r2SCAN gives Cr3RhN in Pm-3m a maximum local spin magnetic moment μ_spin within a sphere of 2.32 μ_B.

r2SCAN gives Y2MnGaC in P4/mmm a maximum local spin magnetic moment μ_spin within a sphere of 3.06 μ_B.

r2SCAN gives TiMn2As4 in C2/m a maximum local spin magnetic moment μ_spin within a sphere of 3.18 μ_B.

r2SCAN+U predicts that ZnCrRhO4 in Imma has a maximum local spin magnetic moment μ_spin within a sphere of 2.44 μ_B and a ΔE (lowest non-altermagnetic order minus lowest altermagnetic order) of -1.0 meV per magnetic atom.

r2SCAN+rVV10 predicts that K2Mn2C12O12·2H2O in P21/c has a maximum local spin magnetic moment μ_spin within a sphere of 4.11 μ_B and a ΔE (lowest non-altermagnetic order minus lowest altermagnetic order) of -2.1 meV per magnetic atom.

r2SCAN+U predicts that YMnAlO5 in Pbam has a maximum local spin magnetic moment μ_spin within a sphere of 2.57 μ_B and a ΔE (lowest non-altermagnetic order minus lowest altermagnetic order) of -6.3 meV per magnetic atom.

r2SCAN predicts that Li2MgPuSe4 in P2/m has a maximum local spin magnetic moment μ_spin within a sphere of 4.21 μ_B.

r2SCAN+rVV10 predicts that Tl3Mn2UTe6 in C2/m has a maximum local spin magnetic moment μ_spin within a sphere of 4.42 μ_B.